Simulation summary

tetragonal TaTiNb2Cu4 (P4mm, #99), pressure: 16 GPa by LDA (VWN) => density of states within about 0.2 eV of the Fermi level 0.810 states/eV per atom
tetragonal Zn2SSe (P4/nmm, #129) by DFT-LDA => density of states within about 0.2 eV of the Fermi level 0.261 states/eV per atom
dhcp Pd by DFT (PBE) => density of states within about 0.2 eV of the Fermi level 2.302 states/eV per atom
face-centered cubic Ir by DFT (PBE) => density of states within about 0.2 eV of the Fermi level 0.949 states/eV per atom, mean Fermi velocity 7.722 10⁵ m/s
tetragonal TaGeSi (I4mm, #107), +0.75% biaxial strain parallel to (001) by DFT (PBE) => density of states within about 0.2 eV of the Fermi level 0.289 states/eV per atom, mean Fermi velocity 7.558 10⁵ m/s, energy relative to the unstrained cell 1.801 meV/atom, mean in-plane stress, positive in tension 2.516 GPa
rhombohedral GaAlO3 (R3m, #160) by DFT (PBE) (remark: doubtful) => density of states within about 0.2 eV of the Fermi level 0.084 states/eV per atom
cubic Ni3Pd (Fm-3m, #225), pressure: 2.5 GPa by DFT-LDA => density of states within about 0.2 eV of the Fermi level 1.842 states/eV per atom, mean Fermi velocity 2.142 10⁵ m/s, spin polarisation near the Fermi level -50.45 %, largest spin moment on one atom 0.567 μB
rhombohedral MgAl (R-3m, #166), +1% [1-100] uniaxial strain by AM05 => density of states within about 0.2 eV of the Fermi level 0.412 states/eV per atom, mean Fermi velocity 11.79 10⁵ m/s
Ti5CN4 (C2/m), -2% biaxial strain in the (001) plane by DFT (PBEsol) => density of states within about 0.2 eV of the Fermi level 0.343 states/eV per atom, energy relative to the unstrained cell 16.39 meV/atom, mean in-plane stress, positive in tension -14.28 GPa
CaLaSn2O6 (R32) by r2SCAN+D3(BJ) => density of states within about 0.2 eV of the Fermi level 0.111 states/eV per atom
orthorhombic ZrTaSi2 (Pmmm, #47) by DFT (PBEsol) => density of states within about 0.2 eV of the Fermi level 0.539 states/eV per atom
B2 NiSi (Pm-3m) by TPSS => density of states within about 0.2 eV of the Fermi level 0.330 states/eV per atom, mean Fermi velocity 6.746 10⁵ m/s